[PBEsol at r²SCAN's lattice] α-Al2O3 in R-3c, C on O's site next to Hf on Al's site, charge -1, C1 symmetry: average distance between the defect C atom and 2 neighboring Al atoms = 1.861 Å